Computed values

At the GGA-PBEsol level, Ba₂Ti₃TaAs₄O₂ in #65 shows a surface energy for the energetically favored orientation and termination of 0.50 J/m². According to r²SCAN, CsBa₁₁Th₄Au₂₄Zn₈ in #65 has a surface energy for the energetically favored orientation and termination of 0.18 J/m² and an electron work function for the energetically most favorable surface orientation and termination of 1.81 eV.